formula  case  theory  remark  coverage-averaged reaction energy, 0 → this coverage [eV]  mean ΔE_rxn from 5.2 nm⁻² up to this coverage [eV]
rearranged OH-bearing amorphous InGaZnO4 slab with 6.9 F atoms per nm² in place of OH  reaction OH(surface) + HF(g) → F(surface) + H2O(g), periodic surface cell, 1.16 nm² in area  HSE06//r2SCAN+rVV10  not checked against measurements; one patch of a glass that a learned potential made  -0.17  -0.02